First-principles data

When CuGaSe2 (Ibam) is calculated with DFT (LDA) (remark: doubtful: it includes the strain energy of another functional's geometry), the formation energy per atom is -0.32 eV atom⁻¹. In the lab, CuGaSe2 (I-42d) shows a formation enthalpy of -316.6 kJ/mol.
When LaCoIn5 intermetallic (#123) (applied [100]–[001] shear of +2.25%) is calculated with PBEsol+DMFT, the max. long-lived d moment (PM state) is 0.157 μB, the largest instantaneous d-shell moment m_inst is 1.414 μB and the quasiparticle mass enhancement is 1.203.
We ran DFT-PBEsol on Mo2AlN (P63/mmc) and found that its density of states within about 0.2 eV of the Fermi energy is 0.792 states/eV per atom.
When MoPt3 (P63/mmc) (on the lattice of MoNi3) is calculated with DFT-PBEsol, the density of states within about 0.2 eV of the Fermi energy is 0.624 states/eV per atom.
We ran DFT-PBEsol on the chromium palladium telluride Cr2PdTe6 (#162) and found that its V/N is 24.3 Å^3/atom.
We ran DFT-PBEsol on the silver zinc gallium selenide AgZnGaSe3 (#8) (uniaxial [010] strain of +1%) (remark: doubtful: the gap is so narrow that the bands may be crossed or inverted) and found that its calculated band-gap energy is 0.03 eV.
We ran hybrid DFT (HSE06) on ScGa6As7 (R3m) and found that its crystal density is 4.961 g/cm^3, its mean nearest-neighbour distance is 2.472 angstrom, its a-axis lattice constant is 4.037 angstrom, its cell length c is 70.28 angstrom and its mean bond length between the Sc site and its 4 nearest neighbours is 2.607 angstrom.
We ran PBE0 on PbZnSSe (#186) and found that its calculated band-gap energy is 2.23 eV.
We ran PBEsol+DMFT on the niobium vanadium bromide NbVBr6 (#225) (at 2 GPa) and found that its max. long-lived d moment (PM state) is 2.906 μB and its largest instantaneous d-shell moment m_inst is 3.025 μB.
We ran TPSSh on the zirconium platinum sulfide ZrPtS4 (#10) (uniaxial ε_[001] = +1%, ε⊥ = 0) and found that its calculated band-gap energy is 1.31 eV.
When the rubidium potassium lead phosphide RbKPb2P2 (#156) is calculated with PET-MAD-S 1.6 (machine-learned potential), the bulk elastic modulus is 27 GPa.
We ran DFT-PBEsol on the potassium mercury titanium selenide K2HgTiSe4 (#121) and found that its formation energy per atom is -0.93 eV atom⁻¹.
We ran DFT-PBEsol on CsRbNaYCl6 (#216) (remark: without LO-TO splitting) and found that its highest optical phonon frequency at Γ is 290 cm^-1.
When CuInSn (R3m) is calculated with SevenNet-0 (machine-learned potential), the formation energy per atom is 0.09 eV atom⁻¹.
We ran OFR2 on ordered Co3Si0.5Ge1.5 (#8) and found that its calculated band-gap energy is 0.00 eV.
When Fe4Pd3Ni intermetallic (#139) (under biaxial strain of +1.6% in the (001) plane) is calculated with DFT (r2SCAN), the density of states within about 0.2 eV of the Fermi energy is 0.615 states/eV per atom, the spin polarisation near the Fermi level is -58.12 % and the maximum site-projected spin moment is 3.129 μB.
We ran rev-vdW-DF2 on HoSCl (#59) (uniaxial [001] strain of -0.75%) and found that its maximum site-projected spin moment is 3.757 μB and its uniaxial stress σ (positive in tension) is -0.172 GPa.
When CsCN (#59) is calculated with r²SCAN-L, the V/N is 30.5 Å^3/atom.
When monoclinic CoGe is calculated with RPA@r²SCAN (remark: doubtful: it includes the strain energy of another functional's geometry), the formation energy per atom is -0.11 eV atom⁻¹.
We ran HSE06+D3(BJ) on C10H8Cl2AgI2N2 (P-1) and found that its density of states within about 0.4 eV of the Fermi energy is 0.101 states/eV per atom.
When Pb5SnS3Te3 (#156) (uniaxial ε_[0001] = +2.4%, ε⊥ = 0) is calculated with GLLB-SC, the me* is 0.20 m0.
We ran DFT (LDA) on Rh3Te4 (C2/m) and found that its V/N is 21.4 Å^3/atom.
When the hafnium titanium tantalum silicide HfTiTa2Si8 (#3) is calculated with optB86b-vdW, the density of states within about 0.4 eV of the Fermi energy is 0.280 states/eV per atom.
When CdMgSTe (I-4m2) (at 2 GPa) is calculated with DFT-PBEsol, the V/N is 22.0 Å^3/atom.